First-principles data

Within DFT-HSE06, Bi₃V₃N₈ (Pm) is found to have a calculated energy gap of 1.0 eV.